First-principles data

YMg2 Laves phase
functional: DFT (r2SCAN)
width of hyperbolic range: 0.00 eV
mean interband ε2 from 800 to 2500 nm: 39

Ce2Hf2O7 (Fd-3m)
functional: r²SCAN+U
electrons per atom (filled shells, Ce 5d): 1.1
band centre from the valence band top (filled shells, Ce 5d): -4.95 eV
electrons per atom (filled shells, Ce 4f): 1.2
band centre from the valence band top (filled shells, Ce 4f): -0.41 eV
electrons per atom (filled shells, Hf 5d): 1.7
band centre from the valence band top (filled shells, Hf 5d): -5.29 eV

tetragonal Ti2IrZn (P4/mmm)
functional: DFT (r2SCAN)
resistivity times mean free path along worst axis: 12.8 ×10⁻¹⁶ Ω m²

Sc6BiSb3As2 (C2/m)
functional: DFT (r2SCAN)
states at the Fermi level per eV per atom of its element (Sc 3d): 0.21
states at the Fermi level per eV per atom of its element (Bi 6s): 0.001
states at the Fermi level per eV per atom of its element (Bi 6p): 0.12
states at the Fermi level per eV per atom of its element (Sb 5s): 0.001
states at the Fermi level per eV per atom of its element (Sb 5p): 0.10
states at the Fermi level per eV per atom of its element (As 4s): 0.001

tetragonal SrRuIrSi2 (I-4m2)
functional: DFT (r2SCAN)
states at Fermi level with spin-orbit coupling: 0.41 per eV per atom

hexagonal DyZnIn (P6_3/mmc)
functional: DFT (r2SCAN)
reflectance (450 nm): 44 %
reflectance (550 nm): 42 %
reflectance (633 nm): 47 %
reflectance (650 nm): 50 %

monoclinic Ba2CaLaSe4 (P2/m)
functional: r²SCAN+rVV10
bulk modulus: 52 GPa

orthorhombic Mg5ZrAg6 (Immm)
functional: DFT (r2SCAN)
colour CIELAB (L*): 87
colour CIELAB (a*): 2
colour CIELAB (b*): -1
colour CIELAB (C*): 2